Within HSE06 with 13% exact exchange, Rb2NiP2 (Cmcm) (share: 13) is found to have a band gap calculated using HSE06 with 13% Hartree–Fock exchange of 1.23 eV.